DFT results

ωB97X-D3(BJ) run on an intermediate of the gas-phase ligand exchange Nb((CH3)3CN)(N(CH3)2)3 + Al(CH3)2Cl → Nb((CH3)3CN)(N(CH3)2)2Cl + Al(N(CH3)2)(CH3)2, singlet, with both the old and the new bonds finished: Al–N distance (bond formed in the reaction) = 1.93 angstrom, bond order (Mayer) of the Al–N bond formed on going from reactants to products = 0.58
ωB97X-D3(BJ) run on product complex of the gas-phase ligand exchange Co(Me-amd)2 + AlCl3 → Co(Me-amd)Cl + Al(Me-amd)Cl2, quartet; Me-amd: N,N'-dimethylacetamidinate finished: Al–N distance (bond formed in the reaction) = 1.87 angstrom, bond order (Mayer) of the Al–N bond formed on going from reactants to products = 0.90
DFT-r2SCAN run on Rh (space group Fm-3m), substitutional-interstitial Al-N pair (Al on the Rh site), supercell, N_sites = 108 finished: distance between the aluminum and nitrogen atoms in the most energetically favorable arrangement found = 3.38 angstrom